Calculations on strontium thorium arsenide (SrThAs2) in R-3m, no. 166 with r²SCAN+rVV10 shifted to the HSE06 gap yield an ordinary refractive index at 589 nm of 3.63 and a n (E ∥ c, λ = 589 nm) of 3.13.

With r²SCAN shifted to the HSE06 gap, we obtain for sodium iron hydride (Na3FeH7) in P4_2/mnm, no. 136 an ordinary refractive index at 589 nm of 1.76 and a n (E ∥ c, λ = 589 nm) of 1.78.

With r²SCAN+U shifted to the HSE06 gap, we obtain for CrMoO6Si in P4_2nm, no. 102 an ordinary refractive index at 589 nm of 2.55 and a n (E ∥ c, λ = 589 nm) of 2.61.

With r²SCAN+U shifted to the HSE06 gap, we obtain for sodium molybdenum fluoride (Na2MoF5) in C2/c, no. 15 a n (λ = 589 nm, E at 9° to c) of 1.47, a refractive index nearly perpendicular to (100) at a wavelength of 589 nm of 1.48 and a real part of the refractive index for E ∥ b at 589 nm of 1.49.

Calculations on cesium barium thorium selenide (Cs2BaThSe4) in P2/m, no. 10 with r²SCAN+rVV10 shifted to the HSE06 gap yield a n (λ = 589 nm, E at 38° to c) of 2.25, a real part of the refractive index for E ∥ b at 589 nm of 2.35 and a refractive index n at 21° from [100] (λ = 589 nm) of 2.38.

Calculations on RbK2AgO2 in Pnnm with r²SCAN shifted to the HSE06 gap yield a refractive index n_a at 589 nm of 1.88, a real part of the refractive index for E ∥ b at 589 nm of 1.90 and a n (E ∥ c, λ = 589 nm) of 1.82.

With r²SCAN+rVV10 shifted to the HSE06 gap, we obtain for C18H16N4O in C2/c, no. 15 a refractive index n at 54° from [100] (λ = 589 nm) of 1.71, a real part of the refractive index for E ∥ b at 589 nm of 1.76 and a n (λ = 589 nm, E at 31° to c) of 2.31.

Calculations on BaPbSiS4 in P21/m with r²SCAN+rVV10 shifted to the HSE06 gap yield a real part of the refractive index for E ∥ b at 589 nm of 2.53, a n (λ = 589 nm, E at 46° to c) of 2.59 and a refractive index n at 27° from [100] (λ = 589 nm) of 2.61.